Simulation summary

CCSD(T)//ωB97X-D3(BJ) gives the gas-phase dissociative ionization e⁻ + AlCl(NMe2)2 → AlCl(NMe2)⁺ + NMe2 + 2 e⁻ (remark: not checked against measurements) a thermodynamic threshold energy at 0 K of 11.06 eV.
CCSD(T)//ωB97X-D3(BJ) predicts that the gas-phase dissociative ionization e⁻ + TeCl(OtBu) → TeCl + OtBu⁺ (rearranged) + 2 e⁻ (remark: not checked against measurements) has a thermodynamic threshold energy at 0 K of 8.35 eV.
CCSD(T)//ωB97X-D3(BJ) predicts that the gas-phase dissociative electron attachment e⁻ + ZrF3(NMe2) → ZrF2(NMe2) + F⁻ (remark: not checked against measurements) has a thermodynamic threshold energy at 0 K of 3.33 eV.
r²SCAN-D4//ωB97X-D3(BJ) predicts that the gas-phase dissociative electron attachment e⁻ + CoCp(PMe3) → Co(PMe3) + Cp⁻ (remark: not checked against measurements; a ground state's spin is unsure) has a thermodynamic threshold energy at 0 K of 2.31 eV.
B2GP-PLYP-D3(BJ)//ωB97X-D3(BJ) gives the gas-phase dissociative electron attachment e⁻ + SbCl2(OSiMe3) → SbCl2⁻ + OSiMe3 (remark: not checked against measurements; a ground state's spin is unsure) a thermodynamic threshold energy at 0 K of 2.15 eV.
ωB97M-V//ωB97X-D3(BJ) gives the gas-phase dissociative ionization e⁻ + LaH(tBu)2 → LaH(tBu)⁺ (rearranged) + tBu + 2 e⁻ (remark: not checked against measurements) a thermodynamic threshold energy at 0 K of 7.25 eV.
CCSD(T)//ωB97X-D3(BJ) gives the gas-phase dissociative ionization e⁻ + LaPhCl2 → LaPhCl⁺ + Cl + 2 e⁻ (remark: not checked against measurements) a thermodynamic threshold energy at 0 K of 10.58 eV.
B2GP-PLYP-D3(BJ)//ωB97X-D3(BJ) gives the gas-phase dissociative ionization e⁻ + Te(tBu)Cl → TeCl + tBu⁺ + 2 e⁻ (remark: not checked against measurements) a thermodynamic threshold energy at 0 K of 8.80 eV.
CCSD(T)//ωB97X-D3(BJ) gives the gas-phase ion-pair formation e⁻ + Sb(tBu)Cl2 → Sb(tBu)Cl⁺ + Cl⁻ + e⁻ (remark: not checked against measurements) a thermodynamic threshold energy at 0 K of 7.61 eV.
B2GP-PLYP-D3(BJ)//ωB97X-D3(BJ) gives the gas-phase dissociative ionization e⁻ + YPhCl2 → YCl2 + Ph⁺ + 2 e⁻ (remark: not checked against measurements) a thermodynamic threshold energy at 0 K of 11.63 eV.